First-principles data

[LAK ΔSCF on r²SCAN geometries] amorphous In-Ga-Zn oxide (In:Ga:Zn = 1:2:1), metal atom (of those within 4 Å) whose 1s level changes most at interstitial H (charge +1) (remark: not checked against measurements; a learned potential made the glass; some sites include a lasting rearrangement of the glass): intersite spread in the chemical shift of the Ga 2p photoelectron binding energy (1σ, restricted to the 9 sites where that atom is Ga) = 0.33 eV, intersite spread in the chemical shift of the In 3d photoelectron binding energy (1σ, restricted to the 10 sites where that atom is In) = 0.35 eV, intersite spread in the chemical shift of the Zn 2p photoelectron binding energy (1σ, restricted to the 13 sites where that atom is Zn) = 0.34 eV
[r²SCAN ΔSCF] amorphous In-Ga-Zn oxide (In:Ga:Zn = 3:1:1), nearest metal to an H on metal at an O vacancy holding one H (charge -1; with two electrons trapped on metals) (remark: not checked against measurements; a learned potential made the glass; most sites may ionize in a larger cell; some sites include a lasting rearrangement of the glass; most sites are probably less stable than at charge +1): intersite spread in the chemical shift of the Ga 2p photoelectron binding energy (1σ, restricted to the 5 sites where that atom is Ga) = 0.26 eV, intersite spread in the chemical shift of the In 3d photoelectron binding energy (1σ, restricted to the 11 sites where that atom is In) = 0.19 eV
[LAK ΔSCF on r²SCAN geometries] am-InGaZnO4, nearest metal to an H on metal at an O vacancy holding one H (charge -1; with two electrons trapped on metals) (remark: not checked against measurements; a learned potential made the glass; most sites may ionize in a larger cell; some sites aren't minima in HSE06; some sites include a lasting rearrangement of the glass; most sites are probably less stable than at charge +1): intersite spread in the chemical shift of the Ga 2p photoelectron binding energy (1σ, restricted to the 24 sites where that atom is Ga) = 0.22 eV
[r²SCAN ΔSCF] indium gallium oxide (amorphous, 1 In per 2 Ga), nearest metal to an H on metal at an O vacancy holding two H (charge +2) (remark: not checked against measurements; a learned potential made the glass; some sites aren't minima in HSE06; some sites include a lasting rearrangement of the glass): intersite spread in the chemical shift of the Ga 2p photoelectron binding energy (1σ, restricted to the 8 sites where that atom is Ga) = 0.21 eV
[LAK ΔSCF on r²SCAN geometries] amorphous In-Ga-Zn-O (In:Ga:Zn = 1:3:2), metal with a share of the trapped electrons at an O vacancy holding one H (charge -1; with two electrons trapped on metals) (remark: not checked against measurements; a learned potential made the glass; some sites may ionize in a larger cell; some sites aren't minima in HSE06; some sites include a lasting rearrangement of the glass; most sites are probably less stable than at charge +1): intersite spread in the chemical shift of the Ga 2p photoelectron binding energy (1σ, restricted to the 22 sites where that atom is Ga) = 0.33 eV
[HSE06 ΔSCF on r²SCAN geometries] amorphous In-Ga-Zn-O (In:Ga:Zn = 3:1:2), metal atom (of those within 4 Å) whose 1s level changes most at interstitial H (charge +1) (remark: not checked against measurements; a learned potential made the glass; some sites aren't minima in HSE06; some sites include a lasting rearrangement of the glass): intersite spread in the chemical shift of the Ga 2p photoelectron binding energy (1σ, restricted to the 7 sites where that atom is Ga) = 0.37 eV, intersite spread in the chemical shift of the In 3d photoelectron binding energy (1σ, restricted to the 11 sites where that atom is In) = 0.26 eV
[r²SCAN ΔSCF] amorphous In-Ga-Zn oxide (In:Ga:Zn = 10:1:1), nearest metal to an H on metal at an O vacancy holding one H (charge +1) (remark: not checked against measurements; a learned potential made the glass; some sites aren't minima in HSE06): intersite spread in the chemical shift of the Ga 2p photoelectron binding energy (1σ, restricted to the 6 sites where that atom is Ga) = 0.28 eV
[r²SCAN ΔSCF] amorphous In-Ga-Zn-O (In:Ga:Zn = 4:1:1), metal atom (of those within 4 Å) whose 1s level changes most at interstitial H (charge +1) (remark: not checked against measurements; a learned potential made the glass; some sites aren't minima in HSE06; some sites include a lasting rearrangement of the glass): intersite spread in the chemical shift of the Ga 2p photoelectron binding energy (1σ, restricted to the 4 sites where that atom is Ga) = 0.48 eV, intersite spread in the chemical shift of the In 3d photoelectron binding energy (1σ, restricted to the 22 sites where that atom is In) = 0.27 eV